Calculated properties

Formula & System & Theory & Remark & Result \\
\hline
dissociation of adsorbed CO$_{2}$ into adsorbed CO and O on O-precovered Ru(0001) (11.8 O atoms per nm²) & cell cross-section 1.02 nm^2 & harmonic transition-state theory on RPBE//rev-vdW-DF2 & - & log10(k$_{f}$/s⁻¹) at 200 °C -9.5; log10(k$_{f}$/s⁻¹) at 300 °C -6.0; log10(k$_{f}$/s⁻¹) at 400 °C -3.5; base-10 logarithm of the per-site reverse rate constant in s⁻¹ at 300 °C and unit coverages -1.0; log10 γ (reaction probability per gas-phase collision with the surface, no blocking by the layer, 300 °C) -21.0 \\
Mo(321)-mediated conversion of the SiOC(CH$_{3}$)(CHC(CH$_{3}$)(O)) adsorbate to acetylacetonate and Si adspecies & acac: acetylacetonate & harmonic transition-state theory on optB88-vdW//rev-vdW-DF2 & the same calculation in rev-vdW-DF2 missed its lab check on barriers & log10(k$_{f}$/s⁻¹) at 200 °C 12.5; log10(k$_{f}$/s⁻¹) at 300 °C 12.5; log10(k$_{f}$/s⁻¹) at 400 °C 12.5; base-10 logarithm of the per-site reverse rate constant in s⁻¹ at 300 °C and unit coverages 6.8 \\
reaction Sc(acac)2* → Sc(CH3C(O)CHC(CH2)O)(acac)* + H* on Al/Sc-terminated Al3Sc(111) & acac: acetylacetonate & harmonic transition-state theory on rev-vdW-DF2 & this method missed its lab check on barriers & log10(k$_{f}$/s⁻¹) at 200 °C 8.0; log10(k$_{f}$/s⁻¹) at 300 °C 9.0; log10(k$_{f}$/s⁻¹) at 400 °C 9.6; base-10 logarithm of the per-site reverse rate constant in s⁻¹ at 300 °C and unit coverages 6.1 \\
CH$_{3}$CH(CH$_{2}$)CH$_{3}$ transfer from adsorbed Al(CH$_{3}$CH(CH$_{2}$)CH$_{3}$)Cl to the Al/Rh-terminated RhAl(110) surface leaving adsorbed AlCl & - & harmonic transition-state theory on RPBE//rev-vdW-DF2 & - & log10(k$_{f}$/s⁻¹) at 200 °C 4.9; log10(k$_{f}$/s⁻¹) at 300 °C 6.2; log10(k$_{f}$/s⁻¹) at 400 °C 7.0; base-10 logarithm of the per-site reverse rate constant in s⁻¹ at 300 °C and unit coverages 7.1 \\